First-principles data

Within TM, a 2D slab of zirconium titanium tin telluride (Zr2TiSnTe8) (space group P2/m) (2-layer stack) is found to have a density of states within about 0.2 eV of the Fermi level of 0.288 states/eV per atom.